Compound	System	Theory	Remark	Result
a Si dangling bond (backed by two Si and one O) with added NH2 near the interface of HfO2 on Si(001)	0.6 Å into the Si from interface 2, the lower (001) face of Si against HfO2	hybrid DFT (HSE06)	one site in one model; the site was built around H, so may be tight; a lower structure may be missing; the passivant also bonds to other atoms; its depth differs with its charge; not checked against measurements	E_bind (>0 = bound) relative to free NH₂•, charge 0 before and after 4.19 eV; binding energy (bound if positive) w.r.t. the free NH₂ radical, p-type limit with EF at the VBM of Si 3.87 eV; Eb relative to an isolated NH₂ radical (positive if bound), EF at midgap of Si 4.19 eV; passivation energy relative to a free NH₂ radical (positive for binding), EF at the conduction-band edge of Si 4.07 eV
a Ga dangling bond (backed by three N) with added NH2 near the interface of Si3N4 on the polar faces of GaN	0.6 Å into the GaN from interface 1, the Ga face, (0001), of GaN against Si3N4	hybrid DFT (HSE06)	one site in one model; the site was built around H, so may be tight; a lower structure may be missing; its depth differs with its charge; not checked against measurements	E_bind (>0 = bound) relative to free NH₂•, charge 0 before and after 2.70 eV; binding energy of NH₂ (positive for bound) referenced to the free NH₂ radical, EF at the valence-band maximum of GaN 0.14 eV; energy released on binding a free NH₂ radical, Fermi level at the middle of the GaN band gap 1.75 eV; binding energy of NH₂ (positive for bound) referenced to the free NH₂ radical, EF at the conduction-band minimum of GaN 2.60 eV
three-N-backbonded Ga dangling bond plus NH₂ near the interface between SiO₂ and the polar faces of Al₀.₂₅Ga₀.₇₅N	site in Al₀.₂₅Ga₀.₇₅N, distance to interface 1 = 0.6 Å, Al₀.₂₅Ga₀.₇₅N(0001) metal face next to SiO₂	hybrid DFT (HSE06)	one site in one model; the site was built around H, so may be tight; a lower structure may be missing; its depth differs with its charge; not checked against measurements	E_bind (>0 = bound) relative to free NH₂•, charge +1 before and after 1.12 eV
a C dangling bond (backed by three C, a C on a Si site of the top layer) with added NH2 near the interface of SiO2 on the polar faces of 4H-SiC (model 4)	1.1 Å into the 4H-SiC from interface 1, the Si face, (0001), of 4H-SiC against SiO2	HISS	one site in one model; the site was built around H, so may be tight; a lower structure may be missing; its depth differs with its charge; not checked against measurements	E_bind (>0 = bound) relative to free NH₂•, charge 0 before and after 3.26 eV; binding energy (positive if bound) relative to a free NH2 radical (Fermi level at mid-gap of 4H-SiC) 3.26 eV; binding energy (positive if bound) relative to a free NH2 radical (Fermi level at the CBM of 4H-SiC) 3.26 eV